benzene adsorbed on amorphous SiO2 with 4.1 OH per nm², 0.69 intact molecules per nm² by r2SCAN+rVV10 (remark: one small patch, and a learned potential made the glass; the surface is metastable, as it has a lower form) → distortion energy of the surface on adsorption 0.02 eV, adsorbate preparation energy 0.00 eV, interaction energy of the deformed adsorbate and surface -0.68 eV, change in nonlocal dispersion energy on adsorption -0.38 eV
thiophene adsorbed on Si(100)-(2×1), with one H on each dimer atom, 0.85 intact molecules per nm² by r2SCAN+rVV10 → distortion energy of the surface on adsorption 0.01 eV, adsorbate preparation energy 0.00 eV, interaction energy of the deformed adsorbate and surface -0.30 eV, change in nonlocal dispersion energy on adsorption -0.22 eV
SiCl4 adsorbed on bare α-Al2O3(0001), coverage 0.73 per nm², intact by r2SCAN+rVV10 (remark: at best metastable, as a reacted form is lower in r2SCAN+rVV10) → distortion energy of the surface on adsorption 0.11 eV, adsorbate preparation energy 0.06 eV, interaction energy of the deformed adsorbate and surface -0.88 eV, change in nonlocal dispersion energy on adsorption -0.34 eV, ΔZPVE upon adsorption 0.02 eV, maximum adsorbate vibrational wavenumber (harmonic approximation) 641 cm^-1
SiH3Cl adsorbed on hydroxylated monoclinic HfO2(-111), with 2.3 terminal OH and 2.3 bridging OH per nm², coverage 0.76 per nm², intact by r2SCAN+rVV10 (remark: partly dissociated, with a bond stretched by over 18%; at best metastable, as a reacted form is lower in r2SCAN+rVV10) → distortion energy of the surface on adsorption 1.29 eV, adsorbate preparation energy 2.96 eV, interaction energy of the deformed adsorbate and surface -5.73 eV, change in nonlocal dispersion energy on adsorption -0.35 eV, ΔZPVE upon adsorption 0.09 eV, maximum adsorbate vibrational wavenumber (harmonic approximation) 2316 cm^-1